Calculated properties

1. CdGe2Br6 in C2/m: rev-vdW-DF2 (remark: doubtful) m_e* 0.66 m₀
2. CuAuBr6 in R-3: GAM volume 30.1 A^3/atom
3. K2SF2Cl4 in I4/mmm: HSE06 volume 24.1 A^3/atom
4. ordered HgTe0.5S0.5 in P1, uniaxial strain ε = +3.6% along [100]: PBEsol lattice parameter along the a axis 4.553 angstrom, unit-cell parameter b 7.413 angstrom, length of lattice vector c 10.49 angstrom, mass per unit volume 8.535 g/cm³, average nearest-neighbour interatomic distance 2.536 angstrom, shortest Hg nearest-neighbour distance 2.413 angstrom
5. AlSc4CuTe8 in P-42m: evGW0@r²SCAN calculated bandgap energy 1.95 eV
6. ScGa2YN4 in Pmm2: PET-OMat-S (machine-learned potential) compression modulus 134 GPa
7. CdHgMgSe3 in P3m1: r2SCAN m_e* 0.08 m₀
8. Al3Pt in P63/mmc: PBEsol (remark: doubtful: the cell is unstable against strain in DFT) elastic stiffness coefficient c11 69.10 GPa, elastic stiffness coefficient c12 226.8 GPa, elastic stiffness coefficient c13 73.53 GPa, elastic stiffness coefficient c33 288.5 GPa, elastic stiffness coefficient c44 41.85 GPa
9. Cu4Y2As5 in I4/mmm: PBEsol volume 17.2 A^3/atom
10. ZnSn4SeTe4 in R3m, at the lattice parameters of Pb4ZnSeTe4: LDA (remark: doubtful: a control may not isolate what it is meant to, or may not be quite as described) calculated E_g (direct) 0.546 eV
11. ordered Mg0.2Cd0.4Hg0.4S in R3m: PBEsol directionally averaged hole effective mass (harmonic mean) 0.180 m₀
12. hexagonal tungsten carbide in P-6m2, under biaxial strain of +1.5% in the (11-20) plane: LDA calculated bandgap energy 0.00 eV [lab value: unstrained WC (P-6m2): band gap = 0 eV (a metal, no gap)]
13. ordered In0.5Al0.5As0.5Sb0.5 in P21/m: HSE06 density of states N(E) averaged over approximately E_F ± 0.2 eV 0.269 states/eV per atom
14. NiFe2W in P4/mmm: LDA density of states N(E) averaged over approximately E_F ± 0.2 eV 0.907 states/eV per atom, average electron speed at the Fermi level 2.702 10⁵ m/s, maximum local spin moment 0.000 μB
15. Y3AsOS2 in C2/m: MS1 (remark: doubtful: it includes the strain energy of another functional's geometry) formation energy from the elements -2.31 eV/atom
16. Bi2Cu3KRb2 in R-3m: PBEsol directionally averaged hole effective mass (harmonic mean) 0.654 m₀